Calculated properties

compound & symmetry & case & theory & remark & result \\
\hline
IrO$_2$ & #136 & Cu impurity, chemical-potential range limited by precipitation of the pure elements or by vacancies forming spontaneously, without other compounds as competing phases & PBEsol on r²SCAN geometries & not checked against measurements; a structure wasn't relaxed in its final electronic state; this route is in doubt & Q$_{int}$ (equilibrium, Ir-rich, from the most stable site) 2.30 eV; Q$_{int}$ (equilibrium, O-rich, from the most stable site) 4.95 eV \\
MgAg$_2$Zn & #225 & r²SCAN geometry & r²SCAN with spin–orbit coupling & - & average Fermi velocity 14.3 ×10⁵ m/s \\